Crystal	Space group	Case	Theory	Unit cell dimension a [angstrom]	c [angstrom]	ρ_calc [g/cc]	avg. NN distance rNN [angstrom]	Minimum distance from N to its nearest neighbors [angstrom]	Longest N bond length in the first coordination shell [angstrom]
rhombohedral In3Al2N4Sb	R3m, rhombohedral	P = 1.5 GPa	r²SCAN	3.518	45.89	5.835	2.108	1.825	2.257